With r²SCAN on HSE06 geometries, we obtain for an O self-interstitial in α-Al2O3 (charge -1, spin 1/2, about C2 symmetry, nucleus: Al with 6 O at 1.86 to 2.03 Å, 2.48 Å from the atom with the most spin, mean of 2 alike) (remark: this charge is never the stable one) a ²⁷Al quadrupolar coupling constant of 5.28 MHz and a spin-up minus spin-down electron count in the atom's Voronoi cell of 0.001 electrons. Calculations on a vacancy–H defect pair (V_Al–H_i) in wurtzite AlN in P6_3mc, no. 186 (charge +1, spin 3/2, about Cs symmetry, nucleus: Al with 4 N at 1.87 to 1.88 Å, 1.88 Å from the atom with the most spin, mean of 2 alike, the lower in isotropic coupling's size of 2 such) with r²SCAN on HSE06 geometries (remark: a state with opposed spins is lower; the ground state is unsure; the sign means little, as η is near 1) yield a ²⁷Al quadrupolar coupling constant of -3.00 MHz. With HSE, we obtain for Al incorporated on the Zr sublattice in monoclinic ZrO2 in P2_1/c, no. 14 (charge +1, spin 1, about C1 symmetry, nucleus: Al with 6 O at 1.85 to 2.10 Å, part of the defect, 2.1 Å from the atom with the most spin) (remark: a lower, rearranged state exists) a ²⁷Al quadrupolar coupling constant of 6.34 MHz, an electric field gradient asymmetry parameter of 0.40, a spin-up minus spin-down electron count in the atom's Voronoi cell of -0.010 electrons, a PAW-sphere s spin population of the atom of -0.002 electrons, an atomic p spin population ρ_p (PAW sphere) of -0.004 electrons and an integrated d spin density inside the atomic PAW sphere of -0.002 electrons. With r²SCAN on HSE06 geometries, we obtain for an Al–vacancy defect pair (Al_Si–V_O) in sinoite (Si2N2O) (charge 0, spin 1/2, about C1 symmetry, nucleus: Al with 3 N at 1.79 to 1.80 Å, part of the defect, 3.14 Å from the atom with the most spin) (remark: this charge is never the stable one) a ²⁷Al quadrupolar coupling constant of 19.9 MHz and a spin-up minus spin-down electron count in the atom's Voronoi cell of 0.197 electrons. Calculations on an Al–N defect pair (Al_Si–N_Si) in diamond cubic Si in Fd-3m, no. 227 (charge -1, spin 1/2, about Cs symmetry, nucleus: Al with 1 N at 1.95 Å and 3 Si at 2.45 to 2.50 Å, part of the defect, 3.67 Å from the atom with the most spin) with PBEsol on HSE06 geometries yield a ²⁷Al quadrupolar coupling constant of -2.99 MHz and a spin-up minus spin-down electron count in the atom's Voronoi cell of 0.016 electrons. Calculations on Al incorporated on the Si sublattice in hafnon (HfSiO4) (charge +1, spin 1, about C2 symmetry, nucleus: Al with 4 O at 1.68 to 1.79 Å, part of the defect, 1.79 Å from the atom with the most spin) with r²SCAN on HSE06 geometries (remark: a lower, rearranged state exists) yield a ²⁷Al quadrupolar coupling constant of -17.6 MHz and a spin-up minus spin-down electron count in the atom's Voronoi cell of -0.011 electrons. Calculations on Al on Si's site next to As on Si's site in α-quartz SiO2 in P3221 (charge -1, spin 1/2, about C1 symmetry, nucleus: Al with 4 O at 1.72 to 1.75 Å, part of the defect, 3.15 Å from the atom with the most spin) with r²SCAN on HSE06 geometries (remark: this charge is never the stable one) yield a ²⁷Al quadrupolar coupling constant of 3.40 MHz and a spin-up minus spin-down electron count in the atom's Voronoi cell of 0.001 electrons.